Calculated properties

[optB88-vdW] AlC6 in P6/mmm, #191: density of states within about 0.2 eV of the Fermi level = 0.252 states/eV per atom
[DFT-PBE] CN4Ta2V3 in P3m1, #156, +1.2% biaxial strain parallel to (10-10): density of states within about 0.2 eV of the Fermi level = 0.386 states/eV per atom, energy relative to the unstrained cell = 6.263 meV/atom, mean in-plane stress, positive in tension = 8.512 GPa
[TPSS] BaLu2Zr in P-6m2, #187: density of states within about 0.2 eV of the Fermi level = 1.144 states/eV per atom, mean Fermi velocity = 2.657 10⁵ m/s
[DFT-PBEsol] C4HfMoTi2 in P2/m, #10, +3.6% axial strain along [001] at fixed cross-section: density of states within about 0.2 eV of the Fermi level = 0.405 states/eV per atom
[optB86b-vdW] CoS4Sn2Zn in P4/mmm, #123: density of states within about 0.2 eV of the Fermi level = 0.550 states/eV per atom, spin polarisation near the Fermi level = -72.08 %
[DFT-PBEsol] 1T-WS2 in P-3m1, at 1 GPa: density of states within about 0.2 eV of the Fermi level = 0.374 states/eV per atom, mean Fermi velocity = 4.511 10⁵ m/s
[DFT-PBE] As4Fe4KSr in C2/m, #12, +1% axial strain along [001] at fixed cross-section: density of states within about 0.2 eV of the Fermi level = 0.880 states/eV per atom
[PBE+D3(BJ)] CuI2 in P4/mmm, #123 (remark: doubtful): density of states within about 0.2 eV of the Fermi level = 0.570 states/eV per atom
[DFT-PBEsol] BiO3Ti in Pm-3m, #221, under an applied pressure of 4 GPa: density of states within about 0.2 eV of the Fermi level = 0.439 states/eV per atom
[DFT (LDA)] C2CoNi in P4/mmm, #123: density of states within about 0.2 eV of the Fermi level = 0.748 states/eV per atom, mean Fermi velocity = 3.806 10⁵ m/s, spin polarisation near the Fermi level = -25.20 %, largest spin moment on one atom = 0.673 μB
[DFT-PBEsol] NiPtRu2 in P3m1, #156, -0.5% biaxial strain parallel to (0001) (remark: doubtful: the average over energy may be far from the value at the Fermi level itself, and can even change the other way): density of states within about 0.2 eV of the Fermi level = 1.306 states/eV per atom
[AM05] Mo2TaW3 in Amm2, #38, sheared by +4.5% between the [100] and [001] axes: density of states within about 0.2 eV of the Fermi level = 0.440 states/eV per atom
[DFT-r2SCAN] Sr2PbNbO6 in Fm-3m: density of states within about 0.2 eV of the Fermi level = 0.179 states/eV per atom
[DFT-PBEsol] Bi4Ca2FeMo in P-4m2, #115, under an applied pressure of 1.5 GPa: density of states within about 0.2 eV of the Fermi level = 0.697 states/eV per atom, spin polarisation near the Fermi level = -17.27 %, largest spin moment on one atom = 2.598 μB
[DFT-PBEsol] hcp Li in P6_3/mmc, #194, under uniaxial strain of -1% in the [11-20] direction: density of states within about 0.2 eV of the Fermi level = 0.491 states/eV per atom, mean Fermi velocity = 7.666 10⁵ m/s
[DFT-PBE] CHf2Si in R-3m, #166, -1% biaxial strain parallel to (0001) (remark: doubtful: the k-mesh, or the interpolation on it, may be too coarse): density of states within about 0.2 eV of the Fermi level = 0.352 states/eV per atom, mean Fermi velocity = 5.781 10⁵ m/s